Computed values

When crystalline Hf3Ta in contact with a-Al2O3, interfacial oxygen 7 nm⁻² is calculated with DFT (r2SCAN) (remark: a learned potential made the glass), the work function Φ of the detached electrode is 3.897 eV and the work of adhesion Wad for rigid separation is 2.208 J/m^2.
When the junction between GaAs0.9375Sb0.0625 and In0.3125Ga0.6875P, (001) orientation, at the in-plane lattice constant of GaAs is calculated with HSE06 + spin-orbit coupling, the conduction band step from GaAs0.9375Sb0.0625 to In0.3125Ga0.6875P is 0.319 eV, the valence band step from In0.3125Ga0.6875P to GaAs0.9375Sb0.0625 is 0.508 eV, the computed Eg(GaAs0.9375Sb0.0625) is 1.133 eV and the computed Eg(In0.3125Ga0.6875P) is 1.960 eV.